{"compound": "Pb2HfZrO6", "space_group": "No. 44", "method": "MACE-MPA-0 (machine-learned potential)", "atomic volume [Å³/atom]": 16.0}
{"compound": "NaCd2GaSe2S2", "space_group": "No. 42", "method": "PET-MAD-S 1.6 (machine-learned potential)", "atomic volume [Å³/atom]": 25.8}
{"compound": "IrNiSn4", "space_group": "No. 166", "method": "BEEF-vdW", "density of states within about 0.2 eV of the Fermi energy [states/eV per atom]": 0.439}
{"compound": "L12 Mn3Ge", "system": "+2% biaxial strain in the (001) plane", "method": "r²SCAN", "density ρ [g/cc]": 7.126, "⟨d_NN⟩ [Å]": 2.679, "shortest Ge–neighbor distance in the first coordination shell [Å]": 2.679, "maximum first-shell bond length around germanium [Å]": 2.729, "(001) out-of-plane strain [%]": -1.747}
{"compound": "Li2CaCl2Br2", "space_group": "No. 65", "method": "GGA-PBEsol", "atomic volume [Å³/atom]": 23.1}
{"compound": "GaAl4PSb4", "space_group": "No. 160", "system": "+3% biaxial strain in the (0001) plane", "method": "r²SCAN", "(0001) out-of-plane strain [%]": -1.401}
{"compound": "Cs2HfBr2I4", "space_group": "No. 12", "method": "HSE06", "atomic volume [Å³/atom]": 44.7}
{"compound": "Sr2SiN2F2", "space_group": "No. 164", "method": "AFQMC", "cohesive energy E_c [eV/atom]": 4.907}
{"compound": "Ti2WAl5", "space_group": "Pmm2", "method": "r²SCAN", "room-temperature resistivity [μΩ-cm]": 39.8}
{"compound": "MgCuNiAl", "space_group": "F-43m", "method": "r²SCAN", "density ρ [g/cc]": 5.479, "⟨d_NN⟩ [Å]": 2.575, "cell length a [Å]": 5.947, "mean Cu-site bond distance (CN = 8) [Å]": 2.575}
{"compound": "AuNiAgIn", "space_group": "No. 22", "method": "HISS", "atomic volume [Å³/atom]": 16.3}
{"compound": "ordered Sn0.75Si0.25", "space_group": "No. 115", "method": "LAK", "alloy formation energy referenced to the Fd-3m phases of silicon and tin [meV per atom]": 143.6}
{"compound": "CdHfZn", "space_group": "No. 107", "method": "PET-OMat-S (machine-learned potential)", "remark": "without LO-TO splitting", "highest Γ-point phonon frequency [cm-1]": 166}
{"compound": "NaLiTeO4", "space_group": "No. 82", "system": "+0.8% uniaxial strain along [110]", "method": "GW (G0W0 from HSE06)", "computed E_g (direct) [eV]": 7.119}
{"compound": "Sr2OI2", "space_group": "No. 72", "system": "+1% biaxial strain in the (100) plane", "method": "GGA-PBEsol", "computed band gap [eV]": 3.14}
{"compound": "NaRuO3", "space_group": "R-3c", "method": "HSE06", "atomic volume [Å³/atom]": 10.7}
{"compound": "TiO2 (titanium(IV) oxide)", "space_group": "No. 62", "method": "HSE06", "computed E_g (direct) [eV]": 4.069, "measured": "TiO2 (anatase, I41/amd): smallest direct gap = 3.5 eV"}
{"compound": "BaO2", "space_group": "C2/m", "system": "on the lattice of SrO2", "method": "r²SCAN", "⟨d_NN⟩ [Å]": 1.777, "mean Ba-site bond distance (CN = 8) [Å]": 2.681}
{"compound": "Cu2HgSnS2Te2", "space_group": "No. 5", "method": "GGA-PBEsol", "density of states within about 0.4 eV of the Fermi energy [states/eV per atom]": 0.139, "G_H [GPa]": 21.56, "VRH Young's modulus [GPa]": 57.88, "largest normal-mode wavenumber at the simulation cell's Brillouin-zone center [cm-1]": 304.2, "Poisson's ratio (Voigt–Reuss–Hill average)": 0.342, "longitudinal wave speed c_L in a polycrystal [km s⁻¹]": 3.745}
{"compound": "GePdNi2Si2", "space_group": "P4mm", "method": "rMS-RPBEl", "density of states within about 0.2 eV of the Fermi energy [states/eV per atom]": 0.462}
{"compound": "TaCu5", "space_group": "No. 189", "method": "EAM (force field)", "bulk modulus [GPa]": 134}
{"compound": "HfAuCu4", "space_group": "F-43m", "system": "at 4 GPa", "method": "MS-B86bl", "density of states within about 0.2 eV of the Fermi energy [states/eV per atom]": 0.511}
{"compound": "SrPtGa", "space_group": "No. 187", "method": "r²SCAN", "phonon-limited basal-plane resistivity at room temperature [μΩ-cm]": 19.00, "c-axis electron-phonon resistivity at room temperature [μΩ-cm]": 47.74, "dimensionless electron–phonon coupling λ_el-ph": 0.617, "electron MFP at room temperature [nm]": 5.531}
{"compound": "Al2SiSe", "space_group": "No. 122", "method": "rMGGAC", "computed E_g (direct) [eV]": 2.010}
{"compound": "Ga4N2PAs", "space_group": "No. 121", "method": "HISS", "computed E_g (direct) [eV]": 0.354}
{"compound": "CaO4Br2", "space_group": "Ccce", "method": "BLYP+D3(BJ)", "lowest q = 0 optical phonon frequency ν_opt (minus sign if imaginary) [cm-1]": 71.30, "direction-averaged optical dielectric constant": 3.838, "directionally averaged long-wavelength refractive index": 1.959}
{"compound": "Sn5GeSi4C2", "space_group": "No. 8", "system": "+2% biaxial strain in the (001) plane", "method": "GGA-PBEsol", "atomic volume [Å³/atom]": 22.2}
{"compound": "GaAl2P2Sb", "space_group": "No. 119", "method": "PET-MAD-S 1.6 (machine-learned potential)", "G_H [GPa]": 38.44, "VRH Young's modulus [GPa]": 96.93, "elastic stiffness constant C11 [GPa]": 120.4, "elastic stiffness constant C12 [GPa]": 28.79, "elastic stiffness constant C13 [GPa]": 51.02, "elastic stiffness constant C33 [GPa]": 106.0}
{"compound": "ZnBi2ZrO6", "space_group": "R3", "method": "GGA-PBEsol", "remark": "without LO-TO splitting", "highest Γ-point phonon frequency [cm-1]": 654}
{"compound": "Cs2LiAlCl6", "space_group": "No. 225", "system": "+0.75% biaxial strain in the (111) plane", "method": "vdW-DF-cx", "remark": "without LO-TO splitting", "highest Γ-point phonon frequency [cm-1]": 347}
{"compound": "HfTi2C3", "space_group": "No. 156", "method": "MS1", "heat of formation [eV/atom]": -0.63}
{"compound": "CsKS", "space_group": "No. 166", "method": "GGA-PBEsol", "directionally averaged long-wavelength refractive index": 1.857, "extraordinary minus ordinary refractive index": -0.025}